a parallel bilayer of WSi2N4 midway between AbBcBbA BcCaCcB and AbBcBbA CaAbAaC stacking, sites lettered from the bottom, anions in capitals, in an applied vertical field D/ε0, positive upward, atoms held fixed by r²SCAN+rVV10 (remark: not checked against measurements) => energy relative to AbBcBbA BcCaCcB stacking at 2 V/nm 13.77 meV per unit cell
CF3(ads) on clean W(110), coverage 0.88 per nm², reacted: split into CF (on W) and 2 × F (on W), 2 C-F bonds opened by rev-vdW-DF2 (remark: the same calculation in r2SCAN+rVV10 missed its lab check; other products may be lower) => energy of reactive adsorption from the gas phase, negative for exothermic adsorption -5.99 eV